First-principles data

According to DD-RSH-CAM, Au on Al's site in ScAl7N8 [Cm] (an ordered alloy, on the 2a site with 4 N neighbours at a mean 1.91 Å) has a d_NN(Au–N) at q = -1 of 2.15 Å, a distance of the Au atom from the lattice site, charge -1 of 0.11 Å, a d_NN(Au–N) at q = -2 of 2.25 Å and a distance of the Au atom from the lattice site, charge -2 of 0.19 Å.